* monoclinic SnGeSTe (010) surface [Cm, monoclinic], film 4.2 angstroms in thickness: HSE06@PBE theoretical bandgap energy 1.70 eV
* indium antimonide-IV [Cmcm, orthorhombic], Vac_In^{0} center (site 2 of 2), supercell of 24 atoms: BLYP density of states within about 0.4 eV of the Fermi energy 0.408 states/eV per atom